Simulation summary

Crystal & System & Theory & Remark & Initial-state In 1s binding-energy shift (relative to its element's mean in the defect-free film) [eV] & Initial-state In 1s binding-energy shift (relative to the same atom without the defect) [eV] \\
\hline
amorphous In-Ga-Zn oxide (In:Ga:Zn = 5:1:6) & In atom (with a share of the trapped electrons; neighbours O at 2.17, 2.17, 2.18 and 2.48 Å; nearest metal Zn at 2.59 Å; 2.36 Å from the defect) at an O vacancy holding one H (charge -1; as H on metal; the missing O was bonded to 2 In and 2 Zn; nearest metals Zn at 2.0 Å, In at 2.0 Å, Zn at 2.2 Å, In at 2.4 Å and Zn at 3.1 Å) & r²SCAN & not checked against measurements; a learned potential made the glass; it may ionize in a larger cell; metals trap two of the electrons, and in HSE06 such forms are almost never as stable as charge +1; without the cell's charged background, about 0.2 eV higher per unit of positive charge; with the core hole its sign may differ & 0.00 & 0.00 \\